First-principles data

Formula  Space group  System  Method  Remark  Result
amorphous InGaZnO4 with a low mass density of 4.75 g cm⁻³  -  O atom (bonded to 1 In, 1 Ga and 1 Zn; 2.48 Å from the defect) at an O vacancy holding two H (charge +2; as one H on metal and a hydroxyl; the missing O was bonded to 2 In, 1 Ga and 1 Zn; nearest metals Zn at 2.0 Å, Ga at 2.1 Å, In at 2.6 Å, In at 2.7 Å and Ga at 3.3 Å)  r2SCAN  not checked against measurements; a learned potential made the glass; without the cell's charged background, about 0.2 eV higher per unit of positive charge; with the core hole its sign may differ  initial-state O 1s core-level shift (CLS) from the mean O binding energy in the defect-free film -0.25 eV; initial-state contribution to the O 1s binding energy shift, referenced to the same atom with no defect present 0.33 eV
Cu(111) with 1.1 I per nm² on its terrace  -  etch step *CuI + *I → CuI2(g) (the Cu is an adatom, and takes I from the terrace), 0.88 nm² cell  rev-vdW-DF2//r2SCAN+rVV10  not checked against measurements; its electronic state is in doubt; the open-shell product is less sure  overall energy barrier, desorption included (largest energy rise from any state to any later state) 3.31 eV
gas-phase reaction Ir(MeCp)(cod) + NH3 → Ir(NH2)(cod) + MeCpH  -  cod: 1,5-cyclooctadiene  transition-state theory on PBE0-D3(BJ)//ωB97M-V  not checked against measurements; the saddle lies below the separated products; a species has a lower, rearranged form; the barrier from the reactants' complex may be much higher  decadic logarithm of the rate per molecule (s⁻¹) at T = 200 °C with 100 Pa of the co-reactant -15.3; decadic logarithm of the rate per molecule (s⁻¹) at T = 300 °C with 100 Pa of the co-reactant -11.0; decadic logarithm of the rate per molecule (s⁻¹) at T = 400 °C with 100 Pa of the co-reactant -8.1
3C-SiC  F-43m  Nb on C's site, charge +1, Nb relaxed off the site, no free-carrier scattering, 1e20 defects/cm³  PBEsol (partly with r2SCAN force constants) + T-matrix and Boltzmann transport  the same calculation in r2SCAN missed its lab check on dopants that give free carriers; the defect's scattering is probably a little low; may not be converged in the phonon mesh; from a small supercell, whose images affect the defect strongly  lattice thermal conductivity κ_L at 300 K including only the force-constant perturbation of the defect 197 W/m·K
wurtzite BeO  P63mc  Si on O's site  r2SCAN with HSE06 band edges  the host's gap may be too narrow  donor level (1+/0) above E_v 4.96 eV; donor level (1+/0) below E_c 4.60 eV; acceptor level (0/1-) above E_v 5.89 eV; acceptor level (0/1-) below E_c 3.67 eV; double acceptor level (1-/2-) above E_v 6.71 eV; double acceptor level (1-/2-) below E_c 2.85 eV
Rh2Si  Pnma  Rh vacancy, site of multiplicity 4 and symmetry .m., lowest such form found  RPBE + dilute-defect thermodynamics with r2SCAN vibrations  the same calculation in r2SCAN missed its lab check on diffusion in compounds  base-10 logarithm of the equilibrium number of defects per lattice site at 400 °C in the stoichiometric compound -9.7; base-10 logarithm of the equilibrium number of defects per lattice site at 400 °C in off-stoichiometric material with 0.2 at.% excess rhodium -12.2; base-10 logarithm of the equilibrium number of defects per lattice site at 400 °C in off-stoichiometric material with 0.2 at.% excess silicon -5.1
gaseous Rh(C4H6)⁻  -  singlet, anion of: (butadiene)rhodium  ωB97X-D3(BJ)  a ground state's spin is unsure  Hirshfeld atomic charge of Rh -0.12 e; Hirshfeld charge on the butadiene ligand -0.89 e
the reaction MoCpCl2* → MoCpCl* + Cl* on Mo(110)  -  -  optB88-vdW//rev-vdW-DF2  the same calculation in rev-vdW-DF2 missed its lab check; the saddle has no imaginary mode on a rigid slab; the saddle is mainly another motion than the bond's breaking  E_a from the adsorbed reactant 0.22 eV